DFT results

Task: estimate the r2SCAN result for Al₅NiMg (No. 123).
Answer: unscreened plasma energy of free electrons 6.33 eV, least unscreened plasma energy over polarisations 5.87 eV, lowest plasmon 15.74 eV, plasmonic quality −ε1/ε2 at 633 nm 0.51, sunlight absorbed by an opaque piece 28 % and daylight through a 10 nm film 13 %

Task: estimate the r2SCAN with spin–orbit coupling result for Ga₂K₂As₂O (No. 12).
Answer: valence spin splitting 0.00 meV, valence spin splitting coefficient α 0.00 eV Å, conduction spin splitting 0.00 meV and conduction spin splitting coefficient α 0.00 eV Å

Q: What does r2SCAN give for Nb₂Ta₂BaO₆ (No. 123)?
A: The mean Bader charge (Ba) is 1.60 e, the mean Bader charge (Ta) is 1.99 e, the mean Bader charge (Nb) is 1.22 e and the mean Bader charge (O) is -1.34 e.

Q: What does r2SCAN give for BiNb₆Sb (No. 200)?
A: The electrons per atom (filled shells, Nb 4d) is 4.4, the band centre from the Fermi level (filled shells, Nb 4d) is -1.88 eV, the electrons per atom (filled shells, Bi 6s) is 1.4, the band centre from the Fermi level (filled shells, Bi 6s) is -12.20 eV, the electrons per atom (filled shells, Bi 6p) is 3.3 and the band centre from the Fermi level (filled shells, Bi 6p) is -4.16 eV.

Q: What does r2SCAN give for Ba2MgZn7 (P-4m2)?
A: The calculated band gap is 0.00 eV.

Q: What does r2SCAN+rVV10 give for Hg2CdF8 (P-1)?
A: The calculated least direct gap is 0.74 eV and the calculated band gap with spin-orbit coupling is 0.55 eV.

Task: estimate the r2SCAN result for Ga₂Ru₃La₅ (No. 199).
Answer: states at the Fermi level 0.69 per eV per atom

Task: estimate the r2SCAN result for AlPdIrSc (No. 216).
Answer: shear modulus 29.7 GPa, Young's modulus 84.2 GPa, Poisson ratio 0.42, density 9.97 g/cm³, hydrostatic bulk modulus 173 GPa and universal anisotropy index 19

Q: What does r2SCAN give for OsZnYb₂O₆ (No. 12)?
A: The volume is 11.7 Å³ per atom.

Task: estimate the r2SCAN+U result for kukharenkoite-(Ce) (Ba₂CeC₃O₉F).
Answer: field gradient Vzz (F) 1.15 ×10²¹ V/m² and field gradient's asymmetry (F) 0.84

Task: estimate the r2SCAN+rVV10 result for ScBiSe₃ (No. 160).
Answer: mean Bader basin volume (Sc) 11.1 Å³, mean Bader basin volume (Bi) 23.6 Å³ and mean Bader basin volume (Se) 32.5 Å³

Q: What does r2SCAN+rVV10 give for HgIn2TeS3 (P1)?
A: The distance to the next valence band is 0.14 eV.

Task: estimate the r2SCAN result for Sn₅GaIn (No. 123).
Answer: electrons per atom (filled shells, In 5s) 1.5, band centre from the Fermi level (filled shells, In 5s) -4.38 eV, electrons per atom (filled shells, In 5p) 1.6, band centre from the Fermi level (filled shells, In 5p) -4.30 eV, electrons per atom (filled shells, Ga 4s) 1.3 and band centre from the Fermi level (filled shells, Ga 4s) -5.92 eV

Task: estimate the r2SCAN+rVV10 shifted to the HSE06 gap result for IrSF (No. 156).
Answer: refractive index at 589 nm (across c) 3.41 and refractive index at 589 nm (along c) 2.40

Task: estimate the r2SCAN+U result for TiFeSr₂O₆ (No. 225).
Answer: net magnetic moment 0.00 μB per atom

Q: What does r2SCAN give for AlCu₂La (No. 194)?
A: The plasma frequency is 4.15 eV, the rms Fermi velocity is 4.31 ×10⁵ m/s, the resistivity times mean free path is 14.6 ×10⁻¹⁶ Ω m², the lowest plasma frequency is 3.13 eV, the highest plasma frequency is 4.58 eV and the resistivity times mean free path along best axis is 13.7 ×10⁻¹⁶ Ω m².